HSE06 run on rock-salt MgO, O interstitial (Oᵢ), charge +1, spin 1/2, about C2h symmetry finished: total spin-up minus spin-down population of the Mg atoms = -0.01 electrons, total spin-up minus spin-down population of the O atoms = 1.01 electrons